Simulation summary

formula; space group; case; observed; method; remark; result
SnTiS2Se2; P3m1; external pressure of 2 GPa; -; rVV10; -; lowest optical phonon at the zone centre (negative if imaginary) 19.38 cm⁻¹
PbGeSiN4; Imma; -; -; PBEsol; without LO-TO splitting; highest zone-center phonon 771 cm-1
ordered Hg0.2Cd0.8S0.2Te0.8; R3m; (0001) biaxial strain, ε∥ = +1.6%, ε⊥ = 0; -; MACE-MPA-0 (machine-learned potential); without LO-TO splitting; highest zone-center phonon 240 cm-1
K3YNb2O8 (potassium yttrium niobium oxide); P-3m1; -; -; PBEsol; -; "elastic constant C13 13.90 GPa; elastic constant C33 89.12 GPa; elastic constant C44 11.04 GPa; Poisson's ratio (Hill average) 0.281; longitudinal speed of sound in a polycrystal 4.484 km/s; transverse speed of sound in a polycrystal 2.477 km/s"
FrGaS2 (francium gallium sulfide); C2/c; -; -; PET-MAD-S 1.6+D3(BJ) (machine-learned potential); -; formation energy -1.28 eV/atom
ZnTe (zinc telluride); P6422; -; ZnTe (zincblende, F-43m): formation enthalpy -120.5 kJ/mol (298 K); PET-OMAD-S (machine-learned potential); -; formation energy -0.28 eV/atom
HfSn3SSe7; P3m1; biaxial ε∥ = -2.4%, (0001) plane; -; HSE06+D3(BJ); -; "calculated smallest direct gap 1.446 eV; energy relative to the unstrained cell 13.61 meV/atom; mean in-plane stress, positive in tension -3.932 GPa"
SrPbAlNbO6; F-43m; -; -; LAK; -; electron effective mass 1.22 m_e
V-Cr compound V5Cr; P4/mmm; -; -; PET-OMat-S (machine-learned potential); doubtful: the cell is unstable against strain in DFT; "shear modulus (Hill average) 14.05 GPa; Young's modulus (Hill average) 41.08 GPa; elastic constant C11 269.1 GPa; elastic constant C12 135.1 GPa; elastic constant C13 133.3 GPa; elastic constant C33 261.3 GPa"
CuCdInS3 (copper cadmium indium sulfide); Cm; -; -; LDA; -; elastic Debye temperature 261.6 K
BaMgSe2 (barium magnesium selenide); Cmcm; lattice parameters set to BaMgS2 values; -; SOGGA; without LO-TO splitting; highest zone-center phonon 374 cm-1
Ba2CdO3 (barium cadmium oxide); Immm; -; -; PBEsol; -; volume 18.3 Å³/atom
In2NP; P3m1; biaxial ε∥ = -1.5%, (0001) plane; -; HSEsol; -; "energy relative to the unstrained cell 4.475 meV/atom; mean in-plane stress, positive in tension -2.426 GPa"
Sr2PbO4 (strontium lead oxide); I4/mmm; -; -; AM05; -; "mean electronic relative permittivity 4.510; long-wavelength refractive index (mean over directions) 2.124; birefringence (extraordinary less ordinary index) 0.005"
ordered Hf0.5Ti0.5SnC2; P3m1; biaxial ε∥ = -1%, (11-20) plane; -; PBEsol; -; volume 15.0 Å³/atom
K2TaSBr5; I4mm; -; -; PBEsol; -; formation energy -1.40 eV/atom